DFT results

Calculations on orthorhombic Ba3Si2Ge2 (Immm, #71) with PBEsol (remark: without LO-TO splitting) yield a top optical phonon of 385 cm-1. With OFR2, we obtain for Zr6IrBiSb (P-62c) a computed band gap of 0.00 eV.